First-principles data

vdW-DF-C09 predicts that Co2Ni [P-3m1] (remark: doubtful: it includes the strain energy of another functional's geometry) has an E_form of 0.00 eV per atom. GGA-PBE predicts that AlAsO₄ [I4̄] has an E_form of -1.99 eV per atom. In the lab, AlAsO4 (P3121) shows a formation enthalpy of -1431.1 kJ/mol (298.15 K). GGA-PBE gives YZr₂Ni₃Al₃ [Imm2] an E_form of -0.63 eV per atom. PBEsol+D3(BJ) gives GaAlS3 [R-3c] (remark: doubtful: it includes the strain energy of another functional's geometry) an E_form of -0.87 eV per atom. GGA-PBE predicts that CrMnO₄ [Cmmm] has an E_form of -1.86 eV per atom. PET-OMat-S (machine-learned potential) predicts that SrTiNi2Zn [Amm2] has an E_form of -0.03 eV per atom. GGA-PBE gives Au₃Ag₅Sn₈ [Pm] (remark: doubtful: it includes the strain energy of another functional's geometry) an E_form of -0.01 eV per atom. GGA-PBEsol predicts that Ba₂Mn₂Sb₂O [P6₃/mmc] (remark: not the ground state) has an E_form of -0.94 eV per atom. GGA-PBEsol predicts that Ba₂ZrMnO₆ [P4/mmm] (remark: doubtful: it includes the strain energy of another functional's geometry) has an E_form of -2.93 eV per atom. GGA-PBE gives BaLa₃P₃S [P6̄m2] an E_form of -1.42 eV per atom. LDA predicts that NiSi₂ [I4/mmm] has an E_form of 0.02 eV per atom. When NiSi2 (Fm-3m) is measured, the formation enthalpy is -86.5 kJ/mol (298 K). MACE-MPA-0 (machine-learned potential) predicts that CsScPBr [R3m] has an E_form of -1.27 eV per atom.